{"formula": "Zr2Te", "sg": "Cmcm, no. 63", "case": "biaxial ε∥ = -1.5%, (010) plane", "xc": "rev-vdW-DF2", "computed energy band gap [eV]": 0.00}
{"formula": "NaCa3Ta2O9", "sg": "P-3m1, no. 164", "case": "constrained to the NaBa3Ta2O9 lattice", "xc": "r2SCAN meta-GGA", "DOS near EF (about ±0.4 eV) [states/eV per atom]": 0.543}
{"formula": "RuAl2", "sg": "I4/mmm, no. 139", "case": "uniaxial strain ε = -2% along [110]", "xc": "PET-OMAD-S+D3(BJ) (machine-learned potential)", "E(ε) − E(0) [meV atom⁻¹]": 4.733, "uniaxial stress (+ tensile, − compressive) [GPa]": -5.889}
{"formula": "Ta3W3Mo2", "sg": "Cmm2, no. 35", "xc": "N12", "computed energy band gap [eV]": 0.00}
{"formula": "SnSi8C", "sg": "R3m, no. 160", "case": "uniaxial strain ε = -0.8% along [11-20]", "xc": "GFN1-xTB (tight binding)", "DOS near EF (about ±0.2 eV) [states/eV per atom]": 0.146}
{"formula": "ZrGeO4", "sg": "P4/nbm", "case": "-1% biaxial strain in the (001) plane", "xc": "GGA-PBEsol", "computed direct gap Eg,dir [eV]": 3.662}
{"formula": "Mg4Au3Sb", "sg": "I4/mmm, no. 139", "xc": "DFT-LDA", "DOS near EF (about ±0.2 eV) [states/eV per atom]": 0.246}
{"formula": "Fe2Co2Ni", "sg": "R3m, no. 160", "xc": "EAM (force field)", "min. optical phonon freq. at Γ (imag. as negative) [cm⁻¹]": 67.02}
{"formula": "MgZnPbSnTe4", "sg": "P2/m, no. 10", "xc": "BEEF-vdW", "remark": "doubtful: it includes the strain energy of another functional's geometry", "ΔHf [eV per atom]": -0.38}
{"formula": "urea phase I (CH4N2O)", "xc": "HSE06+D3", "me* [m₀]": 0.78}
{"formula": "Rh2NiAgAl4", "sg": "Amm2", "case": "at 10 GPa", "xc": "r2SCAN meta-GGA", "cell volume per atom [Å³/atom]": 12.9}
{"formula": "GeGaPSe", "sg": "P3m1, no. 156", "xc": "RPA@r²SCAN", "ΔHf [eV per atom]": -0.35}
{"formula": "Ni2GaS4", "sg": "Fd-3m, no. 227", "xc": "GGA-PBEsol", "ΔHf [eV per atom]": -0.47}
{"formula": "Na2TlBr3", "sg": "Immm, no. 71", "xc": "PET-OMat-S (machine-learned potential)", "remark": "without LO-TO splitting", "top zone-centre optical mode [cm⁻¹]": 144}
{"formula": "Hf3Nb4N7", "sg": "C2/m, no. 12", "xc": "GGA-PBEsol", "DOS near EF (about ±0.4 eV) [states/eV per atom]": 0.287, "Voigt–Reuss–Hill shear modulus [GPa]": 148.8, "modulus of elasticity (Hill average) [GPa]": 381.3, "Hill-averaged Poisson ratio": 0.281, "polycrystalline P-wave velocity [km/s]": 6.708, "vt (polycrystal) [km/s]": 3.700}
{"formula": "Al3Ni4", "sg": "I4/mmm, no. 139", "xc": "AM05", "DOS near EF (about ±0.2 eV) [states/eV per atom]": 0.607}
{"formula": "B-Ta2O5", "sg": "C2/c, no. 15", "case": "biaxial ε∥ = +1%, (100) plane", "xc": "r2SCAN meta-GGA", "E(ε) − E(0) [meV atom⁻¹]": 1.873, "⟨σ∥⟩ (tension positive) [GPa]": 2.824}
{"formula": "MgZn5O6", "sg": "C222, no. 21", "case": "biaxial ε∥ = -1.6%, (010) plane", "xc": "GGA-PBEsol", "harmonic average of the effective mass of holes over crystal directions [m₀]": 0.528, "E(ε) − E(0) [meV atom⁻¹]": 2.096, "⟨σ∥⟩ (tension positive) [GPa]": -1.670}
{"formula": "β-Li3TaO4", "sg": "C2/c, no. 15", "case": "uniaxial ε_[100] = -3%, ε⊥ = 0", "xc": "GGA-PBEsol", "E(ε) − E(0) [meV atom⁻¹]": 4.639, "uniaxial stress (+ tensile, − compressive) [GPa]": -4.916}
{"formula": "GaAl2As3", "sg": "P3m1", "xc": "r2SCAN meta-GGA", "cell volume per atom [Å³/atom]": 22.8}
{"formula": "SnSi5N8", "sg": "Pm, no. 6", "case": "+2.25% [010]/[001] shear strain", "xc": "r2SCAN meta-GGA", "photon energy at which the absorption coefficient reaches 10 μm⁻¹ [eV]": 4.864, "optical reflectivity at a wavelength of 589 nm [%]": 12.65, "index of refraction at 589 nm": 2.104, "optical extinction coefficient at a wavelength of 589 nm": 0.000, "index of refraction at 193 nm": 2.516, "optical extinction coefficient at a wavelength of 193 nm": 0.428}
{"formula": "ilmenite NiTiO3", "sg": "R-3", "case": "R-3 order with 25% unlike pairs", "xc": "mTASK", "maximum local spin moment [μ_B]": 1.724, "measured": "NiTiO3 (R-3): ordered moment 2.3 μB (for Ni, neutron diffraction)"}
{"formula": "Sc3Ni2Ag", "sg": "P4/mmm, no. 123", "xc": "GGA-PBEsol", "bulk modulus K [GPa]": 108}
{"formula": "Fe7Ni2", "sg": "P-3m1, no. 164", "case": "biaxial ε∥ = +1.2%, (0001) plane", "xc": "PBEsol+DMFT", "largest local d moment surviving at long times in the paramagnet [μ_B]": 2.066, "maximum instantaneous local moment of a d shell [μ_B]": 2.492}